Simulation summary

r2SCAN gives an O atom (bonded to 2 Ga and 1 Zn; 3.74 Å from the defect) at interstitial H (charge -1; as a hydroxyl; nearest metals Zn at 2.5 Å, Ga at 2.5 Å, Zn at 2.6 Å, Ga at 2.7 Å and Zn at 2.8 Å) in amorphous Ga-Zn oxide (Ga:Zn = 1:2) (remark: not checked against measurements; a learned potential made the glass; it may ionize in a larger cell; metals trap two of the electrons, and in HSE06 such forms are almost never as stable as charge +1; without the cell's charged background, about 0.2 eV higher per unit of positive charge; with the core hole its sign may differ) an initial-state O 1s core-level shift (CLS) from the mean O binding energy in the defect-free film of 0.25 eV and an O 1s BE shift (initial state only, same atom, defective minus pristine) of 0.03 eV. PBEsol ΔSCF on r2SCAN geometries predicts that a Hf atom (bonded to 7 O at 1.98 to 2.31 Å; bonded to the added O; 2.7 Å into the monoclinic HfO2(010) from the electrode's outer plane) at interstitial O (1.5 Å outside the electrode's outer plane) in a stack of (010)-oriented monoclinic HfO2 between (110)-oriented molybdenum electrodes with an additional 5.6 oxygen atoms per square nanometre (remark: atoms' shifts narrowly missed their lab check; one small model of the interface; a final state screened by an electron from the metal, up to 1 eV under the poorly screened one; the oxide's binding energies are probably too high) has a Hf 4f chemical shift with respect to HfF4 vapour (solid's binding energy from the Fermi level, vapour's from the vacuum level) of -9.04 eV. r2SCAN predicts that an O atom (bonded to 2 In and 1 Ga; to 2 In, 1 Ga and 1 Zn without the defect; 3.59 Å from the defect) at an O vacancy with one H 2.4 Å away (charge -1; as H on metal; the missing O was bonded to 1 Ga and 2 Zn; the metals nearest to the vacant site are Zn at 1.5 Å, Ga at 1.6 Å, Zn at 1.6 Å, Zn at 3.5 Å and Ga at 3.6 Å) in low-density a-InGaZnO4 model with ρ = 5.24 g·cm⁻³ (remark: not checked against measurements; a learned potential made the glass; metals trap two of the electrons, and in HSE06 such forms are almost never as stable as charge +1; without the cell's charged background, about 0.2 eV higher per unit of positive charge; with the core hole its sign may differ) has an initial-state O 1s core-level shift (CLS) from the mean O binding energy in the defect-free film of -0.16 eV and an O 1s BE shift (initial state only, same atom, defective minus pristine) of -0.36 eV. DD-RSH-CAM gives a Ta(i) center in hafnon (hafnium silicate) (remark: a lower state may be missing; this method missed its lab check on levels) an emission linewidth at 300 K for hole capture by the +2 charge state of 0.70 eV. r2SCAN on HSE06 geometries predicts that Ta on Hf's site next to Y on Zr's site in HfZrO4 (space group Pc) (polar orthorhombic phase, Hf and Zr in alternate (001) planes, charge -1, spin 1/2, about C1 symmetry, nucleus: Zr with 7 O at 2.05 to 2.25 Å, 3.46 Å from the atom with the most spin) (remark: hardly checked against measurements for such a metal; the isotropic part lacks core polarization; in a test radical the isotropic part was over 25% off the all-electron value) has a ⁹¹Zr anisotropic hyperfine coupling constant b (A∥ = a + 2b) of -0.57 MHz. r2SCAN on HSE06 geometries gives the In(Hf)–Sn(Hf) center in monoclinic hafnium oxide (charge 0, spin 1/2, about C1 symmetry, nucleus: O with 3 Hf at 2.04 to 2.19 Å, 2.68 Å from the atom with the most spin) (remark: a lower, rearranged state exists) a spin density integrated over the atom's Voronoi cell of 0.080 electrons. HSE06 predicts that F on O's site next to a vacancy of La in hexagonal La2O3 (space group P-3m1) (charge -3, spin 1/2, on the O site with 4 La at a mean 2.39 Å, about Cs symmetry, nucleus: La with 6 O at 2.38 to 2.73 Å and 1 F at 2.48 Å, with the most spin, mean of 2 alike) (remark: hardly checked against measurements for such a metal; the orbital term is left out, and may be large; the isotropic part lacks core polarization) has a lanthanum-139 principal hyperfine constant closest to zero of 4.56 MHz, a principal ¹³⁹La hyperfine coupling of second-largest magnitude of -12.1 MHz and a lanthanum-139 principal hyperfine constant Azz (largest in magnitude) of -12.5 MHz. r2SCAN+rVV10 gives the etch step (*Si)GeBr3 + HBr(g) → *SiH + GeBr4(g) (HBr breaking the last Ge-Si back bond) on Si(111):H (1 H per top Si) (periodic slab with a lateral area of 1.15 nm²) a new Si-H bond length in the product of 1.49 Å. optB88-vdW//rev-vdW-DF2 gives the reaction AlCpCl2* → AlCl2* + (Cp)* on Al/Cu-terminated θ-CuAl2(101) (remark: this method puts whole depositions too far uphill) an energy of reaction with all species adsorbed separately of 0.25 eV. r2SCAN predicts that a Ga atom (bonded to 5 O; 3.12 Å from the defect) at interstitial H (charge -1; as H on metal; nearest metals Ga at 1.5 Å, Ga at 2.6 Å, Ga at 2.7 Å, In at 2.8 Å and Ga at 3.1 Å) in amorphous indium gallium oxide with an atomic In:Ga ratio of 1:5 (remark: such values missed their lab check; a learned potential made the glass; usually not the lowest form at this charge; includes a lasting rearrangement of the glass) has a ⁷¹Ga C_Q of -13.6 MHz and a quadrupole asymmetry parameter η of 0.60. r2SCAN with HSE06 band edges predicts that a Na(i) center in ordered AlSb0.125As0.875 (space group F-43m, No. 216) (chemically ordered alloy, elemental reservoirs (Δμi = 0 for all species)) (remark: a lower state may be missing; not checked against measurements) has a defect formation energy E^f for a mid-gap Fermi level of 0.54 eV and an equilibrium charge state for a mid-gap Fermi level of 1 e. HSE06 gives an Ag(i) center in cubic scandium oxide (space group Ia-3, No. 206) (remark: a further charge may be stable; a lower state may be missing; this method missed its lab check) a most positive thermodynamically stable charge state of 3 e. HSE06 predicts that a Si dangling bond (backed by three C) with N in place of the Si near the interface of SiO2 on the polar faces of 4H-SiC (model 2) (distance from interface 1 0.8 Å, within 4H-SiC, (0001) Si-face in contact with SiO2) (remark: one site in one model; this method missed its lab check) has an A_iso(14N) of the atom with the highest spin population, q = -1 of 56.2 MHz. r2SCAN+rVV10 predicts that the removal of one surface atom as CoBr3(g) on initially bare Si-Co-Si-trilayer-terminated CoSi2(111) after adsorption of 8.2 Br per nm² (lateral cell area of 1.10 nm²) (remark: not checked against measurements; an upper bound) has an energy of removal at the most favourable site found, using surface ligands where any are needed of 6.59 eV. r2SCAN gives interstitial He in IrO2 (space group P42/mnm) (most stable site, He next to 6 O and 2 Ir) a shortest He-O interatomic distance of 1.92 Å, a shortest He-Ir interatomic distance of 2.31 Å and a distance from He to the nearest ideal O lattice site of 1.64 Å. ωB97M-V/SMD//B3LYP-D4 predicts that the aqueous cleavage of the Si-C bond of SiF3-CH2Cl (a cluster model of a low-k film, as made or after a plasma) by HF2⁻ (3 further explicit waters, etchant at 1 mol/L, associative path) (remark: this method missed its lab check; no saddle was found, so a constrained structure stands in for it) has a ΔG of TS1 for Si-F bond formation at 25 °C with respect to the separate reactants of 28.2 kJ mol⁻¹. HSE06 on r2SCAN geometries predicts that an O atom (bonded to 2 Ga and 2 Zn; 3.73 Å from the defect) at an O vacancy holding one H (charge -1; as H on metal; the missing O was bonded to 1 Ga and 3 Zn; nearest metals Zn at 1.7 Å, Zn at 1.9 Å, Ga at 2.2 Å, Zn at 2.6 Å and Ga at 3.2 Å) in amorphous gallium zinc oxide with an atomic Ga:Zn ratio of 1:1 (remark: such values missed their lab check; a learned potential made the glass; metals trap two of the electrons) has a ¹⁷O quadrupolar coupling constant C_Q of 2.39 MHz. r2SCAN+rVV10 predicts that the reaction Ge-O + NH3 → Ge-NH2 + H-O of one molecule with one Ge-O bond in amorphous GeO2 (at one 1.77 Å bond picked for a low transition state, with the attacked Ge bonded to 4 O, and the leaving O to 2 Ge at an angle of 114° to the bond) (remark: not checked against measurements; a learned potential made the glass) has a reactant complex energy with respect to the isolated molecule and the empty glass of -0.76 eV. r2SCAN+rVV10 gives the etch step (*Ge)(*Si)GeF2 + HF(g) → (*Ge)GeF3 + *SiH (HF breaking the Ge-Si back bond; once the site has reacted with 1 HF) on Si0.5Ge0.5(100)-(2×1), with one H on each dimer atom (at the Ge that starts bonded to F at 1.75, F at 1.77, Si at 2.39 and Ge at 2.43 Å, whose 2.39 Å bond breaks, 1.22 nm² cell) (remark: one random arrangement of the alloy) a Ge-F distance at the transition state (a bond that the reaction forms) of 1.96 Å, a Si-H distance at the transition state (a bond that the reaction forms) of 1.78 Å, a fluorine–hydrogen separation in the transition state for the bond that breaks of 1.19 Å, a germanium–silicon separation in the transition state for the bond that breaks of 2.92 Å and a lower bound on the imaginary frequency of the transition state of 899 cm⁻¹. transition-state theory on RPBE with r2SCAN+rVV10's prefactor predicts that Co/Cu(110) (single adatom, 1.5% biaxial tensile strain) (remark: not checked against measurements; the adatom is metastable, as it's lower once it enters or rearranges the surface) has a rate constant k_hop(25 °C) per path, second easiest direction of 9.4e-10 s⁻¹, a rate constant k_hop(100 °C) per path, second easiest direction of 2e-05 s⁻¹, a rate constant k_hop(250 °C) per path, second easiest direction of 1.8 s⁻¹ and a rate constant k_hop(400 °C) per path, second easiest direction of 980 s⁻¹. RPBE//rev-vdW-DF2 predicts that the reaction Zr(C2H5)Cp2Cl* → ZrCp2Cl* + C2H5* on Al-terminated D023-ZrAl3(110) (remark: this method puts whole depositions too far uphill) has an energy of reaction with all species adsorbed separately of -0.45 eV. HSE06 predicts that an O vacancy near the interface of HfO2/SiO2 on Si(001) (model 2) (1.0 Å on the a-SiO2 side of interface 3, the second one between SiO2 and HfO2, site bonded to 2 Si atoms) (remark: one site in one model; one charge is only metastable; not converged with the cell's size; this method missed its lab check; includes rebonding) has a ΔQ (+2/0) of 33.8 amu^½ Å. ωB97M-V/SMD//B3LYP-D4 gives the aqueous cleavage of the Zn-O bond of Zn(OH)(H2O)2-OSn(OH)3 (a cluster model of an oxide of In, Ga, Zn or Sn, such as IGZO or ITO) by H2O2 (keeping its O-O bond) (explicit solvation by 3 further H2O, 1 mol dm⁻³ etchant, mechanism in which the metal first coordinates the new ligand) (remark: this method missed its lab check; includes the metal's uptake of water; the metal may hold too few waters; forms with a further bridge, which can be much lower, were left out) an Eel(reactant complex) − Eel(separated reactants) of -174.7 kJ mol⁻¹, an electronic energy of the first transition state (Zn-O bond formation) relative to the separated reactants of -152.4 kJ mol⁻¹, an electronic energy of INT1 (scissile bond intact, new group other than water bound to the metal) relative to the isolated reactants of -161.6 kJ mol⁻¹, an electronic energy of the second transition state (hydrogen transfer) with respect to the isolated reactants of -154.8 kJ mol⁻¹, an electronic energy of the second intermediate (bond intact, new non-water ligand on the metal) relative to separated reactants of -161.2 kJ mol⁻¹ and an electronic energy of TS3 (Zn-O bond cleavage) relative to the separated reactants of -136.2 kJ mol⁻¹. r2SCAN gives a Tc(Zr) center in monoclinic zirconia (total magnetic moment 2 μB for q = -3 and 1 μB for q = -4, metastable configuration at q = -4) (remark: one charge is never the lowest (negative U); the spin is unsure; one charge would lose its carrier to a band; from an extrapolated curve; such barriers missed their lab check, and real ones can be far lower) a Marcus barrier for conduction-band electron capture by the -3 charge state of 0.47 eV.